cubic TbMg (No. 221) by PBE => heat of formation -0.09 eV per atom
orthorhombic KCuZrSe₃ (No. 63) by r2SCAN+rVV10 => heat of formation -1.32 eV per atom
monoclinic Cu₂HgS₂ (No. 14), non-spin-polarized by r2SCAN => heat of formation -0.21 eV per atom
monoclinic Bi₄O₅Te (No. 12) by r2SCAN+rVV10 => heat of formation -1.14 eV per atom
orthorhombic CaPt(CN)₂ (No. 38) by r2SCAN => heat of formation -0.45 eV per atom
hexagonal LaHSe (No. 189) by PBE => heat of formation -1.39 eV per atom
cubic ScRhSe (No. 216) by r2SCAN+rVV10 => heat of formation -1.17 eV per atom
tetragonal ZnCoMn₂O₄ (No. 111) by r2SCAN+U => heat of formation -1.70 eV per atom
hexagonal Ti₉S₁₀ (No. 187) by PBE => heat of formation -1.45 eV per atom
trigonal ZrNS (No. 164) by r2SCAN => heat of formation -1.49 eV per atom
cubic Co₂₁Sn₂B₆ (No. 225) by r2SCAN => heat of formation -0.08 eV per atom
orthorhombic Na₈LiTe (No. 63) by PBE => heat of formation -0.26 eV per atom
monoclinic TlCrVCl₆ (No. 12) by r2SCAN+U => heat of formation -1.42 eV per atom
USi (Pnma), no spin by r2SCAN => heat of formation -0.35 eV per atom; vs experiment: USi (orthorhombic, Pnma): formation enthalpy = -80.3 kJ/mol, or -0.416 eV/atom
hexagonal Ta₄SiC₃ (No. 194) by PBE => heat of formation -0.56 eV per atom
BaSeO3 (P213) by PBE => heat of formation -1.85 eV per atom; vs experiment: BaSeO3 (P21/m): formation enthalpy = -1040.6 kJ/mol (single crystal, 298 K)
hexagonal V₅CoB₁₂ (No. 191) by r2SCAN => heat of formation -0.64 eV per atom
Cu2As2O7 (C2/m) by vdW-DF3-opt2 => heat of formation -1.02 eV per atom
V4SiSb2 (I4/mcm), no spin by r2SCAN => heat of formation -0.35 eV per atom
trigonal MgTiTe₂ (No. 164) by PBEsol => heat of formation -0.65 eV per atom
tetragonal ThMnRhSi₂ (No. 131) by r2SCAN => heat of formation -0.88 eV per atom
cubic Ba₂OsMoO₆ (No. 225) by r2SCAN+U => heat of formation -2.39 eV per atom
tetragonal BiCdO₂I (No. 107) by r2SCAN+rVV10 => heat of formation -1.16 eV per atom
tetragonal NaB₃S (No. 127) by PBE => heat of formation -0.35 eV per atom